Calculated properties

Within r²SCAN, the (10-1) surface of Ta13O33 [C2] (on: anion) is found to have a CH₃ adsorption energy at an anion site of -0.87 eV.
PrNdF₆ [P321] was studied in r²SCAN (remark: without LO-TO splitting), where its top zone-centre optical mode equals 457 cm-1.
Gd₂YAl₃Si₂O₁₀N₂ [I4₁/a] was studied in r²SCAN, where its density equals 5.56 g/cc, its formation energy ΔEcp relative to the most competing phases equals 61 meV per atom and its cohesive energy of the solid equals 6.62 eV/atom.
Y₂AgGaO₅ [P31m] was studied in r²SCAN, where its splitting between the lowest and next conduction bands at the conduction band minimum equals 1.25 eV, its minimum splitting between the top two valence bands near the VBM equals 0.00 eV, its hole effective mass in the lightest direction equals 2.37 m₀, its absolute VBM offset between spin channels equals 0.00 eV and its vertical energy spacing from the valence band edge to the next band below equals 0.00 eV.
GeWO₅ [P4/n] was studied in r2SCAN+U+rVV10, where its magnetic moment equals 0.00 μ_B/atom.
K₄O(SO₄) [P2₁/m] was studied in r2SCAN+rVV10, where its density equals 2.35 g/cc, its formation energy ΔEcp relative to the most competing phases equals 67 meV per atom and its cohesive energy of the solid equals 3.87 eV/atom.
Within HSE06, Hf₄Zr₃SbO₁₆ [P1] is found to have a calculated E_gap with SO coupling of 3.48 eV.
Within r²SCAN, the (0001) surface of LiCa2Ni2 [R-3m] is found to have a specific surface energy of 0.32 J/m2.
Within G0W0 with spin-orbit coupling, cesium ditungstate [P1̄] is found to have a calculated electronic band gap of 7.46 eV.
Cs₂TlInBr₆ [P2₁/c] was studied in r2SCAN+rVV10, where its volume equals 37.8 Å³/atom.
Within r²SCAN, Cr3Si-type V₃Ni is found to have a volume of 12.5 Å³/atom.
Na substituting for Cd in PbCd₃Si₂O₉ [P2₁/c] was studied in r2SCAN, against HSE06's band edges, where its EA − EV equals 1.20 eV and its deepest defect transition level, from the nearer of the VBM and CBM equals 1.13 eV.
Interstitial K in YMgScO4 [Pnma] was studied in a hydrogen-like model (on r2SCAN's band mass) (remark: a hydrogen-like estimate), where its donor transition level below the conduction band minimum equals 0.03 eV and its deepest defect transition level, from the nearer of the VBM and CBM equals 0.03 eV.
Within r²SCAN, the (110) surface of Ca3NTe [Pm-3m] is found to have a work function of 2.65 eV.
NaSnP [P6₃mc] was studied in r2SCAN+rVV10, where its shear modulus G equals 23 GPa and its E equals 57 GPa.
Within r2SCAN+rVV10, Na₂Y₂Hg₃ [P4/mmm] is found to have a shear modulus G of 15 GPa and an E of 37 GPa.
The (013) surface of Mn4GeP [Pnma] was studied in r²SCAN, where its work function equals 3.98 eV.
Within r2SCAN+U, Mg₁₇Ni₁₈RhO₃₆ [C2/m] is found to have a calculated electronic band gap of 1.14 eV.
Within HSE06, Ra₂PO₂N₂H [P2₁2₁2₁] is found to have a calculated direct gap Eg^dir of 4.12 eV.
A Cu interstitial defect in cinnabar-type mercury telluride was studied in r2SCAN+rVV10 (remark: may include the filling of a band), where its binding energy of a single interstitial Cu atom equals -1.11 eV.
Within r²SCAN, ScIn₂GaO₆ [Pna2₁] is found to have an enthalpy of formation of -2.36 eV/atom.
Within r²SCAN, NaLi₂VSi₄O₁₂ [P2₁] is found to have an enthalpy of formation of -2.80 eV/atom.
Within r²SCAN, Nd₄CuAl₃O₁₂ [P1̄] (remark: 4f moments left out) is found to have a magnetic moment of 0.00 μ_B/atom.
Mg₄TiNbRh₄ [Cmmm] was studied in r²SCAN, where its enthalpy of formation equals -0.58 eV/atom.